First-principles data

With HSE06 on r2SCAN+rVV10 geometries, we obtain for Pca2₁ Hf<sub>0.5</sub>Zr<sub>0.5</sub>O<sub>2</sub> with 3.12% Sr on cation sites, compensated by vacancies on 1.56% of O sites ((001) film at +1% biaxial strain, one quasi-random Zr16Hf15SrO63 cell, uniform polarization reversal through the tetragonal structure) (remark: not checked against measurements) a switching barrier of 53.2 meV per formula unit. Calculations on Ca-Si co-doped wurtzite GaN with 8.33% Ca and 8.33% Si on the cation sites ((0001) film at -2% biaxial strain, one quasi-random Ga40Ca4Si4N48 cell, lowest unconstrained path found for polarization reversal in 48 formula units) with r2SCAN+rVV10 (remark: not checked against measurements) yield a switching barrier of 107.3 meV per formula unit. Calculations on polar orthorhombic (Pca21) ZrO2 with Eu on 6.25% of the cation sites and compensating vacancies on 1.56% of the O sites (stress-free, one quasi-random Zr30Eu2O63 cell, uniform polarization reversal through the tetragonal structure) with r2SCAN+rVV10 (remark: not checked against measurements) yield a switching barrier of 28.3 meV per formula unit, an energy of the reversed state relative to the start, with the dopants left in place of 17.4 meV per formula unit and a spontaneous polarization (half the charge switched along c) of 47.3 μC/cm². Calculations on O-deficient orthorhombic Pca2_1 Hf<sub>0.5</sub>Zr<sub>0.5</sub>O<sub>2</sub> with uncompensated vacancies on 1.56% of the O sites ((111) film at 0% biaxial strain, one quasi-random Hf16Zr16O63 cell, lowest unconstrained path found for polarization reversal in 32 formula units) with r2SCAN+rVV10 (remark: not checked against measurements; a path that begins at a vacancy wasn't tried) yield a switching barrier of 58.9 meV per formula unit. Calculations on Hf<sub>0.5</sub>Zr<sub>0.5</sub>O<sub>2</sub> in the polar orthorhombic Pca2_1 phase ((101) film at +1% biaxial strain, one quasi-random Hf16Zr16O64 cell, uniform polarization reversal with the polar and spacer layers swapping roles) with HSE06 on r2SCAN+rVV10 geometries (remark: not checked against measurements; may be too low, as this method's own top may lie elsewhere; another path to the same state is lower) yield a switching barrier of 43.1 meV per formula unit. With DFT-LDA, we obtain for polar orthorhombic (Pca21) ZrO2 with Lu on 6.25% of the cation sites and compensating vacancies on 1.56% of the O sites ((001) film at 0% biaxial strain, one quasi-random Zr30Lu2O63 cell, uniform polarization reversal through the tetragonal structure) (remark: not checked against measurements) a switching barrier of 28.0 meV per formula unit, an energy of the reversed state relative to the start, with the dopants left in place of 7.9 meV per formula unit and a spontaneous polarization (half the charge switched along c) of 51.2 μC/cm². With DFT (PBEsol), we obtain for HfO<sub>2</sub>:(Ba,Nb) in the polar Pca2₁ phase, on 6.25% and 12.5% of cation sites respectively (stress-free, one quasi-random Hf26Nb4Ba2O64 cell, lowest unconstrained path found for polarization reversal in 32 formula units) (remark: not checked against measurements; the saddle is unconfirmed) a switching barrier of 17.0 meV per formula unit. Calculations on ZrO<sub>2</sub>:(Y,Mo) in the polar Pca2₁ phase, on 6.25% and 3.12% of cation sites respectively (stress-free, one quasi-random Zr29Y2MoO64 cell, uniform polarization reversal with the polar and spacer layers swapping roles) with DFT (PBEsol) (remark: not checked against measurements) yield a switching barrier of 30.5 meV per formula unit, an energy of the reversed state relative to the start, with the dopants left in place of 1.2 meV per formula unit and a spontaneous polarization (half the charge switched along c) of 53.4 μC/cm².